Calculated properties

1. HgMg3Te4 (Cm, monoclinic): r²SCAN electron band mass 0.12 mₑ
2. Ti2FeIr (Fm-3m), (110) surface, 4.3 Å film: SevenNet-0 (machine-learned potential) surface energy per unit area 1.55 J m⁻²
3. LaBi2Sb2 (Cmcm), (001) surface, 9.5 Å film: r²SCAN (remark: doubtful) N(E) within ~0.2 eV of EF 0.280 states/eV per atom
4. WPt8 (I4/mmm), (001) surface, 5.8 Å film: r²SCAN surface energy per unit area 2.34 J m⁻²
5. Mg2In5Bi (Pbam, orthorhombic), neutral vacancy on the Mg sublattice, 32-atom simulation cell, with respect to the elemental phases: r²SCAN formation energy E_f 0.17 eV
6. Ta4FeRh (P4/mcc, tetragonal), (101) surface, 3.9 Å thin film: r²SCAN surface energy per unit area 2.74 J m⁻²
7. CsRbTe3 (Cmc2_1, orthorhombic): LDA directionally averaged hole effective mass (harmonic mean) 1.139 mₑ
8. In4Al5Ga3P6As6 (P1, triclinic): LDA (remark: doubtful: it includes the strain energy of another functional's geometry) formation energy -0.35 eV/atom
9. TiNb4Ge3 (I4/mcm): PET-OMAD-S (machine-learned potential) volume per atom 16.1 Å^3/atom
10. CaCu4P2 (P2/m): PET-OMat-S (machine-learned potential) volume per atom 14.5 Å^3/atom
11. La2Pd6B (R-3m, rhombohedral), C at the B position, on 1 of 4 sublattice sites: r²SCAN lattice constant a 5.931 Å, cell length c 15.46 Å, ⟨dNN⟩ (dopant site, 6-fold coordination) 2.168 Å, volume change per atom -0.148 %
12. TiAgZnIn (P4mm): HSE06 N(E) within ~0.2 eV of EF 0.407 states/eV per atom, Fermi velocity averaged over the Fermi surface 5.116 10⁵ m/s
13. ZnHg4Se2Te3 (Cm, monoclinic): HSE06 (remark: doubtful: it includes the strain energy of another functional's geometry) formation energy referenced to the Imm2 phases of Zn5Se2Te3 and Hg5Se2Te3 4.233 meV atom⁻¹
14. Pb2InGa3O8 (R-3m, rhombohedral): LDA (remark: doubtful: it includes the strain energy of another functional's geometry) formation energy referenced to the Fd-3m phases of PbIn2O4 and PbGa2O4 -11.16 meV atom⁻¹
15. MgZnSe2 (Cm): PBEsol directionally averaged hole effective mass (harmonic mean) 0.348 mₑ, polycrystalline shear modulus in the Voigt-Reuss-Hill approximation 20.16 GPa, VRH-averaged elastic modulus E 53.98 GPa, ω_max(Γ) of the simulation cell 299.6 cm-1, isotropic Poisson ratio (VRH) 0.339, speed of sound (longitudinal, polycrystalline) 4.415 km s⁻¹
16. majindeite (Mg2Mo3O8), Cd at the Mg position (6-fold site), on 1 of 4 sublattice sites: optB86b-vdW (remark: doubtful: it includes the strain energy of another functional's geometry) substitution energy 3.67 eV